Calculated properties

SiO2 on Si(001) (model 2), Si atom (bonded to 1 H at 1.59 Å and 3 Si at 2.32 to 2.36 Å; bonded to the added H; 6.3 Å into the Si from the interface) at interstitial H (charge +1; 7.3 Å into the Si from the interface) in a stack
functional: HSE06 ΔSCF
remark: atoms' shifts narrowly missed their lab check; one small model of the interface; the frozen core made Si's shifts 12% too large in test molecules
Si 2p core-level shift relative to the same atom in the defect-free structure: 1.11 eV